{"formula": "Fm-3m TaC(100) on Fm-3m TaN(100)", "xc": "r²SCAN+rVV10", "work of separation [J m⁻²]": 3.56, "minimum distance across the interface d_min [Å]": 2.23, "ΔΦ (TaC relative to TaN) [eV]": 0.49}
{"formula": "Re-doped Ru", "xc": "r²SCAN", "SFE slope dγ_SF/dc [mJ/m² per at.%]": 0.134, "pure-metal stacking-fault energy [mJ/m²]": 702.062, "change in crystal volume due to one solute atom [Å3]": 1.091}
{"formula": "TiIr3(111) deposited on LaZn5(0001)", "xc": "r²SCAN+rVV10", "work of separation [J m⁻²]": 4.20, "minimum distance across the interface d_min [Å]": 2.58, "ΔΦ (TiIr3 relative to LaZn5) [eV]": 0.42}
{"formula": "RbIO3(11-20) covered by K3OI(110)", "xc": "r²SCAN+rVV10 with HSE06 band edges", "ΔEv (K3OI relative to RbIO3) [eV]": 3.07, "ΔEc (K3OI relative to RbIO3) [eV]": 1.83}